DFT results

r2SCAN+rVV10 predicts that a neutral N atom on Si's site in Si(001)-(2×1)-H surface with the in-plane lattice strained +3.0% from its unstrained value (2.51 nm² cell) (remark: this method missed its lab check) has a segregation energy from the ninth atomic layer to the top atomic layer, with that site's H gone to the gas as ½ H2 (negative if favourable) of -1.24 eV.